compound & system & functional & remark & energy relative to the polar Pca21 phase [meV per formula unit] \\
\hline
tetragonal polymorph of ZrO$_{2}$ (P42/nmc) with 12.5% of its cation sites taken by Sc and 12.5% by Ta & stress-free, one quasi-random Zr24Sc4Ta4O64 cell & DFT-LDA & the same calculation in r2SCAN+rVV10 missed its lab check & 26.6 \\
tetragonal (P42/nmc) ZrO2 with Fe on 6.25% of the cation sites and compensating vacancies on 1.56% of the O sites & stress-free, one quasi-random Zr30Fe2O63 cell & DFT (r2SCAN) & the same calculation in r2SCAN+rVV10 missed its lab check & 9.3 \\
antipolar orthorhombic (Pbca) Hf0.5Zr0.5O2 with Y on 3.12% of the cation sites, Ga on 3.12% of the cation sites and compensating vacancies on 1.56% of the O sites & stress-free, one quasi-random Hf15Zr15YGaO63 cell & DFT-LDA & not checked against measurements & -13.3 \\
non-polar orthorhombic (Pbcn) HfO2 with N on 9.38% of the anion sites and compensating vacancies on 4.69% of the O sites & stress-free, Hf32O55N6 cell & DFT (PBEsol) & not checked against measurements & 155.8 \\
antipolar Pbca Hf$_{0.5}$Zr$_{0.5}$O$_{2}$ co-doped with 6.25% Al and 3.12% Si on the cation sublattice and charge-compensated by 1.56% vacancies on the O sublattice & stress-free, one quasi-random Zr15Hf14Al2SiO63 cell & r²SCAN+rVV10 & not checked against measurements; the polar phase is strongly distorted & 9.2 \\
Sm:HfO$_{2}$ in the non-polar Pbcn phase, with Sm on 6.25% of cation sites and compensating V_O on 1.56% of O sites & stress-free, one quasi-random Hf30Sm2O63 cell & DFT (r2SCAN) & not checked against measurements & 49.7 \\
vacancy-compensated La-doped ZrO$_{2}$ in the antipolar Pbca structure, 6.25% La on cation sites, 1.56% V_O on O sites & stress-free, one quasi-random Zr30La2O63 cell & DFT (PBEsol) & not checked against measurements & -4.0 \\
monoclinic (P21/c) ZrO2 with Y on 12.5% of the cation sites, Ce on 6.25% of the cation sites and compensating vacancies on 3.12% of the O sites & stress-free, one quasi-random Zr26Y4Ce2O62 cell & HSE06 on r²SCAN+rVV10 geometries & not checked against measurements; the polar phase is strongly distorted & -25.7 \\
antipolar orthorhombic (Pbca) ZrO2 with Y on 18.8% of the cation sites and compensating vacancies on 4.69% of the O sites & stress-free, one quasi-random Zr26Y6O61 cell & DFT (PBEsol) & not checked against measurements; the polar phase is strongly distorted; a more distorted form of the stress-free polar phase is lower; the antipolar phase is strongly distorted; a more distorted form of the stress-free antipolar phase is lower & -8.0 \\
monoclinic (P21/c) Hf0.5Zr0.5O2 with La on 12.5% of the cation sites, Ce on 6.25% of the cation sites and compensating vacancies on 3.12% of the O sites & stress-free, one quasi-random Hf13Zr13La4Ce2O62 cell & DFT (PBEsol) & not checked against measurements; the polar phase is strongly distorted & 25.5 \\
m-phase (P21/c) ZrO$_{2}$ containing 6.25 at.% Sr on a cation basis and compensating V_O on 3.12% of the O sites, with Sr successively filling adjacent cation planes parallel to (001) of the polar phase & stress-free, Zr30Sr2O62 cell & DFT (r2SCAN) & not checked against measurements & -35.8 \\
tetragonal P42/nmc Hf$_{0.5}$Zr$_{0.5}$O$_{2}$ co-doped with Nb on 12.5% of cation sites and N on 6.25% of anion sites & stress-free, one quasi-random Hf14Zr14Nb4O60N4 cell & DFT-LDA & the same calculation in r2SCAN+rVV10 missed its lab check & 45.6 \\
tetragonal Hf$_{0.5}$Zr$_{0.5}$O$_{2}$ (P42/nmc) whose cation sites are 3.12% Y and 3.12% Sc and whose O sites are 1.56% vacant for charge compensation & stress-free, one quasi-random Hf15Zr15YScO63 cell & DFT (r2SCAN) & the same calculation in r2SCAN+rVV10 missed its lab check; the tetragonal cell has distorted in this method & 25.8 \\
antipolar Pbca polymorph of ZrO$_{2}$ containing 6.25% aluminum in its cation sublattice and 3.12% fluorine in its anion sublattice & stress-free, one quasi-random Zr30Al2O62F2 cell & DFT (r2SCAN) & not checked against measurements & 11.3 \\
antipolar Pbca ZrO$_{2}$ co-doped with 6.25% Y and 6.25% Sc on the cation sublattice and charge-compensated by 3.12% vacancies on the O sublattice & stress-free, one quasi-random Zr28Y2Sc2O62 cell & DFT-LDA & not checked against measurements; a more distorted form of the stress-free polar phase is lower & -5.3 \\
lutetium-doped tetragonal HfO$_{2}$ (space group P42/nmc) with Lu on 18.8% of its cation sites and compensating vacancies on 4.69% of its O sites & stress-free, one quasi-random Hf26Lu6O61 cell & DFT (PBEsol) & the same calculation in r2SCAN+rVV10 missed its lab check; the polar phase is strongly distorted; a more distorted form of the stress-free polar phase is lower; the tetragonal cell is distorted, and is tetragonal only on average; nearer to cubic than to tetragonal & -31.9 \\
tin-doped ZrO$_{2}$, antipolar orthorhombic phase (Pbca), dopant concentration 25% of cation sites & stress-free, one quasi-random Zr24Sn8O64 cell & DFT-LDA & not checked against measurements & -9.0 \\
(Lu,Ta)-codoped Hf$_{0.5}$Zr$_{0.5}$O$_{2}$ in the non-polar Pbcn phase, with Lu on 6.25% and Ta on 6.25% of cation sites & stress-free, one quasi-random Hf14Zr14Lu2Ta2O64 cell & r²SCAN+rVV10 & not checked against measurements & 79.6 \\
antipolar orthorhombic (Pbca) HfO2 with Zr on 50% of the cation sites, with the dopants filling adjacent cation planes in turn, normal to the polar phase's a axis & stress-free, Hf16Zr16O64 cell & DFT-LDA & not checked against measurements & -16.1 \\
chromium-doped tetragonal Hf$_{0.5}$Zr$_{0.5}$O$_{2}$ (space group P42/nmc) with Cr on 6.25% of its cation sites and compensating vacancies on 1.56% of its O sites & stress-free, one quasi-random Hf15Zr15Cr2O63 cell & HSE06 on r²SCAN+rVV10 geometries & the same calculation in r2SCAN+rVV10 missed its lab check; the tetragonal cell is distorted, and is tetragonal only on average & 38.3 \\
Si-doped t-HfO$_{2}$ (P42/nmc) at 6.25% of cation sites, with dopants filling successive neighbouring cation planes perpendicular to the polar-phase c axis & stress-free, Hf30Si2O64 cell & DFT (PBEsol) & the same calculation in r2SCAN+rVV10 missed its lab check; the tetragonal cell is distorted, and is tetragonal only on average & -9.1 \\
Hf$_{0.5}$Zr$_{0.5}$O$_{2}$:Ga (6.25 cat%) in the monoclinic P21/c phase with compensating V_O on 1.56% of sites & stress-free, one quasi-random Hf15Zr15Ga2O63 cell & DFT (PBEsol) & not checked against measurements & -50.5 \\
Ce-doped monoclinic HfO$_{2}$ (P21/c) with 3.12% of cation sites substituted & stress-free, one quasi-random Hf31CeO64 cell & DFT-LDA & not checked against measurements & -41.5 \\
antipolar orthorhombic (Pbca) Hf0.5Zr0.5O2 with Sn on 6.25% of the cation sites and uncompensated vacancies on 3.12% of the O sites & stress-free, one quasi-random Hf15Zr15Sn2O62 cell & DFT (r2SCAN) & not checked against measurements & -7.0 \\
antipolar orthorhombic (Pbca) Hf0.5Zr0.5O2 with Mn on 6.25% of the cation sites and compensating vacancies on 3.12% of the O sites & stress-free, one quasi-random Hf15Zr15Mn2O62 cell & r²SCAN+rVV10 & not checked against measurements & -15.3 \\
Al/Ta-codoped HfO$_{2}$ in the antipolar Pbca phase, 12.5 cation% Al and 12.5 cation% Ta & stress-free, one quasi-random Hf24Al4Ta4O64 cell & DFT-LDA & not checked against measurements & 8.2 \\
P21/c ZrO$_{2}$ with 12.5% of the cations replaced by La and 12.5% by Ta & stress-free, one quasi-random Zr24La4Ta4O64 cell & HSE06 on r²SCAN+rVV10 geometries & not checked against measurements; the polar phase is strongly distorted & 3.2 \\
vacancy-compensated Dy-doped HfO$_{2}$ in the antipolar Pbca structure, 6.25% Dy on cation sites, 1.56% V_O on O sites & stress-free, one quasi-random Hf30Dy2O63 cell & DFT-LDA & not checked against measurements & -10.8 \\
m-Hf$_{0.5}$Zr$_{0.5}$O$_{2}$ (space group P21/c) with substitutional Y at 6.25% of cation sites and F at 3.12% of anion sites & stress-free, one quasi-random Hf15Zr15Y2O62F2 cell & DFT (PBEsol) & not checked against measurements & -48.2 \\
t-phase (P42/nmc) HfO$_{2}$ with W dopants on 6.25% and compensating vacancies on 3.12% of the cation sublattice & stress-free, one quasi-random Hf29W2O64 cell & r²SCAN+rVV10 & this method missed its lab check; the tetragonal cell is distorted, and is tetragonal only on average & 30.6 \\
antipolar orthorhombic (Pbca) ZrO2 with Lu on 3.12% of the cation sites and Nb on 3.12% of the cation sites & stress-free, one quasi-random Zr30LuNbO64 cell & HSE06 on r²SCAN+rVV10 geometries & not checked against measurements & -7.2 \\
Y/Nb-codoped HfO$_{2}$ in the antipolar Pbca phase, 12.5 cation% Y and 12.5 cation% Nb & stress-free, one quasi-random Hf24Y4Nb4O64 cell & HSE06 on r²SCAN+rVV10 geometries & not checked against measurements & -7.4 \\